Computed values

[DFT-r2SCAN] MgTi3Ru4 (space group R-3m): density of states within about 0.2 eV of the Fermi energy = 0.641 states/eV per atom, arithmetic mean of the Voigt and Reuss shear moduli = 89.43 GPa, E_VRH = 234.0 GPa, elastic stiffness coefficient c11 = 319.6 GPa, elastic stiffness coefficient c12 = 138.5 GPa, elastic stiffness coefficient c13 = 154.0 GPa